1. Ge, complex formed by a substitutional aluminum impurity and a single vacancy, minimum-energy configuration at every charge state: HSE triple acceptor level (-2/-3) above E_v 0.37 eV, linear pressure coefficient of ε(-2/-3) − E_VBM 11 meV/GPa, pressure coefficient of E_C − ε(-2/-3) 39 meV/GPa
2. Si0.5Ge0.5(100)-(2×1), with one H on each dimer atom, etch step (*Ge)SiF3 + HF(g) + H2O(g) → *GeH + H2O(g) + SiF4(g) (HF breaking the last Si-Ge back bond, with H2O as the proton's relay; once the site has reacted with 2 HF), at a site where one Si atom starts bonded to F at 1.58, F at 1.59, F at 1.59, Ge at 2.37 Å, 1.22 nm² cell: transition-state theory on ωB97M-V//r2SCAN+rVV10 with a CCSD(T) cluster correction (remark: r2SCAN+rVV10 missed its lab check on barriers; a lower path may exist; one random arrangement of the alloy) log10(k/s⁻¹) from the adsorbed state at 25 °C -12.0, log10(k/s⁻¹) from the adsorbed state at 250 °C -2.3, log10(k/s⁻¹) from the adsorbed state at 600 °C 2.8
3. GaN(10-10) fully covered with Ga-NH2 and N-H groups (one NH2 per top Ga, one H per top N), C atom (in C5H7O2, which has no bond to the surface; bonded to O and 2 C; one of 2 alike) of reacted acetylacetone (enol) (split into C5H7O2 (with no bond to the surface) and H (on N)), surface concentration Γ = 1.01 nm⁻²: r2SCAN ΔSCF on r2SCAN+rVV10 geometries (remark: its lab check passed, but had no case like this; other products may be lower) E_B(C 1s) (adsorbate-free surface E_vac = 0, calibrated to one experimental line) 290.79 eV
4. gaseous ZnEt(vinyl), name: ethyl(vinyl)zinc: G0W0@ωB97X-D3(BJ)//ωB97X-D3(BJ) vertical ionization energy from occupied level 1 (counted from the HOMO, degenerate levels as one) 9.3 eV
5. gallium phosphide GaP, iridium on the gallium site: r²SCAN Ir–P nearest-neighbour bond length for charge +2 2.29 angstrom, off-center displacement of Ir (charge state +2) 0.06 angstrom, Ir–P nearest-neighbour bond length for charge +1 2.29 angstrom, off-center displacement of Ir (charge state +1) 0.04 angstrom, Ir–P nearest-neighbour bond length for charge 0 2.27 angstrom, off-center displacement of Ir (charge state 0) 0.19 angstrom
6. Pd in Fm-3m, #225, argon interstitial, alternative low-energy site, Ar coordinated by 6 Pd, host Pd displaced off lattice sites, 1.38 Å from the nearest ideal Pd site: PBEsol on rescaled r2SCAN geometries (remark: not checked against measurements; run without spin, though r2SCAN would give the crystal moments; the small cell strains the interstitial, raising its energy) ΔE vs. r2SCAN ground-state site (Ar coordinated by 13 Pd, off-site host Pd), excl. ZPE -0.18 eV
7. TiSi in Pnma, dissolved Pd, rich limits set by the pure elements or spontaneous vacancies, ignoring other compounds: PBEsol on r2SCAN geometries (remark: the same calculation in r2SCAN missed its lab check) Ti-rich equilibrium activation enthalpy of diffusion via V_Ti, with its most stable site as the zero of energy 8.55 eV, Q (V_Ti mechanism, equilibrium, Si-rich, from the most stable site) 4.58 eV
8. cubic diamond (C), substitutional lithium impurity, charge +1, spin 1, about C3v symmetry, nucleus: C with 3 C at 1.47 to 1.52 Å and 1 Li at 1.73 Å, with the most spin, mean of 3 alike: r2SCAN on HSE06 geometries (remark: may be spin-contaminated; in a test radical the isotropic part was over 25% off the all-electron value) isotropic ¹³C hyperfine coupling constant 58.7 MHz, b(¹³C) (where A∥ = a + 2b) 31.6 MHz
9. amorphous In-Ga-Zn oxide (In:Ga:Zn = 3:2:1), In atom (bonded to 5 O; 3.88 Å from the defect) at an O vacancy (charge 0; the missing O was bonded to 4 In; nearest metals In at 1.7 Å, In at 2.1 Å, In at 2.1 Å, In at 2.3 Å and Ga at 3.3 Å): HSE06 on r2SCAN geometries (remark: such values missed their lab check, which had only other elements; a learned potential made the glass) C_Q(¹¹⁵In) 280 MHz
10. isolated Mn adatom at the A-type step (square microfacet) of Cu(111): RPBE (remark: the same calculation in r2SCAN+rVV10 missed its lab check on metal adatoms) adsorption energy at the step foot, relative to the free atom (negative = bound) -2.607 eV
11. reaction Ru(cyclo[CH2CHCHCHCHCH])* → Ru* + cyclo[CH2CHCHCHCHCH]* on Ru(0001) precovered with 3.9 CO per nm², surface cell area 1.02 nm²: r2SCAN+rVV10//rev-vdW-DF2 (remark: this method puts whole depositions too far uphill) surface reaction energy ΔE, each adsorbate in its own cell -0.47 eV
12. Ti in P63/mmc, #194, sodium diffusion by exchange with a vacancy, replacing titanium, with a titanium-site vacancy as its partner: r²SCAN (remark: a structure wasn't relaxed in its final electronic state) μ(Na) in the lowest-energy state 0.03 μ_B, defect relaxation volume in the ground state 0.7 Å³, minimum Na-Ti distance in the ground state 2.85 angstrom